Compound  Symmetry  System  Theory  Remark  ΔE$_{f}$ [eV]
CdMgO$_{2}$  #122  neutral missing magnesium atom (VMg), supercell size: 32 atoms, reference: pure elements  r2SCAN  -  9.17
In2GaAl4P7  Cm  neutral Ga-on-Al antisite (site 3 of 4), 28-atom cell, from the pure elements  PBEsol  -  0.37
Ti$_{2}$Se$_{3}$  #163  neutral missing titanium atom (VTi) (site 1 of 3), 40-atom supercell, Ti-rich conditions  r2SCAN  -  2.57
Ga2Al4N5P  P3m1  neutral N interstitial, 36-atom cell, from the pure elements  PET-OMat-S (machine-learned potential)  -  -0.43
Co$_{6}$BSi$_{2}$  #189  neutral interstitial boron (B$_\text{i}$), supercell size: 27 atoms, reference: pure elements  MACE-MPA-0 (machine-learned potential)  -  1.35
Sr2Mg4InGa3  P-4m2  neutral In-on-Ga antisite (4-fold site), 30-atom cell, from the pure elements  r2SCAN-L  doubtful: it includes the strain energy of another functional's geometry  -0.14
Ca2AgAl7  P4mm  neutral Ca-on-Al antisite (site 1 of 5), 40-atom cell, from the pure elements  r2SCAN+SOC  -  2.12
Pd$_{13}$Pt$_{3}$  #38  neutral platinum-on-palladium antisite defect (PtPd) (site 7 of 7), 32-atom supercell, Pt-rich conditions  PBEsol  -  -0.07